Within PET-OMat-S (machine-learned potential), a (11-20)-oriented surface of trigonal Ge2Si (P3m1) (H-passivated thin film, t = 5.9 Å) is found to have an E_surf with the bulk solid and H2 molecules as reference states of 0.177 J/m^2.
Within PBE, a (110)-oriented surface of zinc-blende Si0.5Ge0.5 (F-43m) (H-passivated thin film, t = 3.9 Å) (remark: doubtful: it includes the strain energy of another functional's geometry) is found to have an E_surf with the bulk solid and H2 molecules as reference states of 0.221 J/m^2.